{"formula": "BeTlCl3", "sg": "C2/m", "xc": "DFT (PBEsol)", "theoretical Eg [eV]": 3.93}
{"formula": "TiMoSi (titanium molybdenum silicide)", "sg": "Pnma, No. 62", "case": "(001) surface, 8.0 Å thick film", "xc": "r²SCAN+D3(BJ)-ATM", "theoretical Eg [eV]": 0.00}